Compound & Symmetry & Case & Functional & Remark & Result \\
\hline
La$_{3}$Os$_{3}$O$_{11}$ & Pn$\bar{3}$ & along: 1 0 0 & r2SCAN meta-GGA & - & theoretical tensile strength along a cube axis 14.0 GPa; tensile strain at maximum stress 7 % \\
FeGaGe$_{2}$ & P4$_{2}$/mnm & - & r2SCAN meta-GGA & - & average volume per atom 16.6 Å3/atom \\
SrCoO$_{2}$F & P2$_{1}$ & - & r²SCAN+U & - & average volume per atom 14.7 Å3/atom \\
MgCdAs$_{8}$ & P$\bar{1}$ & - & r²SCAN+rVV10 & - & incompressibility 53 GPa \\
CuSc$_{2}$O$_{4}$ & P2$_{1}$/c & - & r2SCAN meta-GGA & - & energy relative to the most stable decomposition products 52 meV atom⁻¹ \\
Ba$_{4}$Os$_{3}$O$_{12}$ & R$\bar{3}$m & - & r2SCAN meta-GGA & - & average volume per atom 13.8 Å3/atom \\
Cu$_{3}$ZrO$_{4}$ & P$\bar{1}$ & - & r2SCAN meta-GGA & the magnetic order is undecided & net spin moment 0.07 μB/atom \\
CaNiO$_{2}$ & Fd$\bar{3}$m & - & r²SCAN+U & - & net spin moment 0.50 μB/atom \\
CuRhTiO$_{4}$ & P4$_{1}$22 & - & r²SCAN+U & - & average volume per atom 10.9 Å3/atom \\
CaBi$_{2}$ZrS$_{6}$ & C2 & - & r2SCAN meta-GGA & - & calculated smallest direct gap 2.22 eV \\
Be3Sb2P4 & R3m & - & r²SCAN+rVV10 & - & enthalpy of formation -0.04 eV/atom \\
NaLi$_{3}$Sr$_{2}$S$_{4}$ & P3m1 & - & r²SCAN+rVV10 & - & density ρ 2.70 g/cm3; energy relative to the most stable decomposition products 45 meV atom⁻¹; atomization energy per atom 4.05 eV/atom \\